Compound	Space group	Case	Method	Average Mössbauer isomer shift (IS) referenced to InSb [mm/s]
IrPtSb4	P21/c	121Sb Mössbauer spectrum	r2SCAN	-0.22
Ba2MnPt3Sb4	P-4m2, No. 115	121Sb Mössbauer spectroscopy	r²SCAN+rVV10	0.62
Sb3O4F	P2/c	121Sb Mössbauer spectrum	r2SCAN	-4.28
Sb2S3	P-1	121Sb Mössbauer spectrum	r²SCAN+rVV10	-4.16
Cd2K11Sb5	P-1, No. 2	121Sb Mössbauer spectroscopy	r²SCAN+rVV10	0.89
Ca2La4O2Sb3	I4/mmm, No. 139	121Sb Mössbauer spectroscopy	r²SCAN+rVV10	1.51
As2Na3O14Sb3	P2_1/c, No. 14	121Sb Mössbauer spectroscopy	r2SCAN	8.67
CaSb6Y5	C2/m, No. 12	121Sb Mössbauer spectroscopy	r²SCAN+rVV10	1.25
La10Sb3Se7	C2/m, No. 12	121Sb Mössbauer spectroscopy	r²SCAN+rVV10	1.16
ClInSb2Se4	C2/m, No. 12	121Sb Mössbauer spectroscopy	r²SCAN+rVV10	-6.10
Pd2Sb4Sr3	C2/m, No. 12	121Sb Mössbauer spectroscopy	r²SCAN+rVV10	0.54
Sr7Sb3O2	I4/mmm	121Sb Mössbauer spectrum	r²SCAN+rVV10	1.68